Calculated properties

triclinic SmBO3; DFT-HSE06; electronic permittivity 3.29; refractive index 1.81; birefringence 0.121; reflectance below the gap 0.084; electronic polarisability 6.08 Å³ per formula unit
rhombohedral pyrochlore La3Zn2Sb3O14, free carriers (electrons); HSE06+SOC; Seebeck coefficient at 900 K (doping 1e+18 per cm³) -510 μV/K; Seebeck coefficient at 900 K (doping 1e+19 per cm³) -314 μV/K; Seebeck coefficient at 900 K (doping 1e+20 per cm³) -137 μV/K
Ca5N2S2 [C2/m]; DFT-r2SCAN; mean on site force constant (Ca) 107 N/m; mean on site force constant (N) 115 N/m; mean on site force constant (S) 93 N/m
Ag2MnGeTe4 [I-42m]; r²SCAN+rVV10; nearest neighbours (Ge–Te) 2.62 Å; nearest neighbours (Ag–Te) 2.75 Å; nearest neighbours (Mn–Te) 2.75 Å